First-principles data

1. Co1 Ge2 Sr1 Zn1 (I4̄m2): r2SCAN nearest neighbours (Co–Ge) 2.50 Å, nearest neighbours (Zn–Ge) 2.50 Å, nearest neighbours (Sr–Ge) 3.25 Å
2. La1 Mg5 Pd2 (Immm): r2SCAN bulk modulus 57 GPa